DD-r2SCANH with spin-orbit coupling run on CaNaSb [F-43m, cubic] finished: calculated E_gap = 2.5 eV